Computed values

* FePd2Zn, film with its surfaces parallel to the (110) planes, thickness t ≈ 8 Å: DFT (PBEsol) near-Fermi-level density of states (DOS, window half-width ≈ 0.2 eV) 0.656 states/eV per atom, DOS spin polarization near E_F -58.17 %, largest on-site spin moment 3.165 μ_B